First-principles data

CaLa₂HfO₆ (space group #14), (010) surface plane, 9.0 Å slab by DFT (r2SCAN) => electron affinity (EA) 1.81 eV
Mg₂AgGaSe₄ (space group #121), (100) surface plane, 11.9 Å slab by DFT (r2SCAN) => electron affinity (EA) 4.67 eV